Simulation summary

Formula  Symmetry  Case  Method  Result
thenardite (Na2SO4)  Fddd  (010) surface, 7.3 Å film  PBEsol  mean nearest-neighbour (NN) spacing 1.719 Å; geometric slab thickness excluding atomic radii 6.639 Å; minimum interatomic distance 1.475 Å
Ti  -  (0001) film, about 14 Å thick, with Ag for the outermost Ti  PBE  mean nearest-neighbour (NN) spacing 2.832 Å; separation of the outermost nuclei along the surface normal 11.50 Å; distance from a substituent to the closest unsubstituted atom of the slab 2.873 Å
GeSb2Se4  R3m  two-dimensional structure, 1-layer  rev-vdW-DF2  mean nearest-neighbour (NN) spacing 2.784 Å; separation of the outermost nuclei along the surface normal 10.54 Å; a 3.990 Å
GeSi2N4 (010) surface  P2_1/m  d_slab = 4.4 Å  PBEsol  mean nearest-neighbour (NN) spacing 1.700 Å; geometric slab thickness excluding atomic radii 3.671 Å; minimum interatomic distance 1.615 Å
WMoS2Te2  Cm  two-dimensional structure, 2 ML  r²SCAN+D3(BJ)  mean nearest-neighbour (NN) spacing 2.513 Å; separation of the outermost nuclei along the surface normal 10.06 Å; average layer spacing d_avg 6.699 Å
BaTe  -  (110)-oriented film, ~10 Å thick, outermost Ba replaced by Ca  PBEsol  mean nearest-neighbour (NN) spacing 3.179 Å; separation of the outermost nuclei along the surface normal 7.128 Å; distance from a substituent to the closest unsubstituted atom of the slab 3.054 Å
ordered Cd0.8Hg0.2Te (100) surface  I-4  d_slab = 15.4 Å  PBEsol  mean nearest-neighbour (NN) spacing 2.746 Å; geometric slab thickness excluding atomic radii 14.88 Å; minimum interatomic distance 2.649 Å
L11 NiCu (10-10) surface  -  d_slab = 5.0 Å  PBEsol  mean nearest-neighbour (NN) spacing 2.404 Å; geometric slab thickness excluding atomic radii 4.203 Å; minimum interatomic distance 2.351 Å